Formula	Symmetry	Case	Theory	Remark	Result
BiSbSe3	-	two-dimensional crystal	r2SCAN	doubtful	hole mass (harmonic mean over directions) 1.067 m_e
layered perovskite Ti3La2K2O10	-	-	PBE	doubtful	hole mass (harmonic mean over directions) 1.991 m_e
Ga2InLuO6	P-3m1, No. 164	-	PBE	-	hole mass (harmonic mean over directions) 2.432 m_e
MgSn5O6	Cm	+1.6% uniaxial strain along [010]	PBE	-	hole mass (harmonic mean over directions) 1.122 m_e; energy relative to the unstrained cell 2.054 meV/atom; uniaxial stress, positive in tension 2.371 GPa
ZnLu2S4	Fd-3m, No. 227	-	PBE	-	hole mass (harmonic mean over directions) 0.452 m_e; shear modulus (Hill average) 32.10 GPa; Young's modulus (Hill average) 83.56 GPa; elastic constant C11 104.2 GPa; elastic constant C12 53.07 GPa; elastic constant C44 37.38 GPa
AlInBN3	Cmcm, No. 63	-	rev-vdW-DF2	-	hole mass (harmonic mean over directions) 0.900 m_e
HfSi5C6	P3m1, No. 156	-	PBE	-	hole mass (harmonic mean over directions) 0.798 m_e
NbTaO5	P2/m, No. 10	-2.4% biaxial strain in the (001) plane	r2SCAN	doubtful	hole mass (harmonic mean over directions) 3.611 m_e
MgCsBr3	P6_3/mmc, No. 194	-	r2SCAN	-	hole mass (harmonic mean over directions) 1.442 m_e
Zn3Mg3SSe5	P3m1, No. 156	on the lattice of Cd3Zn3SSe5	RPBE	-	hole mass (harmonic mean over directions) 0.436 m_e
ZnMgSi2O6	R3, No. 146	-1.2% uniaxial strain along [11-20]	PBEsol	-	hole mass (harmonic mean over directions) 2.244 m_e; energy relative to the unstrained cell 1.420 meV/atom; uniaxial stress, positive in tension -4.263 GPa
PbGeSiO6	P2, No. 3	-	optB88-vdW	-	hole mass (harmonic mean over directions) 3.103 m_e
HfO2	C2/m, No. 12	+1.6% biaxial strain in the (100) plane, other dimensions held	vdW-DF2	doubtful	hole mass (harmonic mean over directions) 4.591 m_e
SnSr2S4	Ama2, No. 40	+1% uniaxial strain along [100]	GLLB-SC	-	hole mass (harmonic mean over directions) 1.590 m_e
HfSi5N8	Pm	-	GLLB-SC	-	hole mass (harmonic mean over directions) 1.369 m_e
corundum-type Ta2Mg4O9	-	+2.4% biaxial strain in the (11-20) plane, other dimensions held	PBEsol	doubtful	hole mass (harmonic mean over directions) 1.243 m_e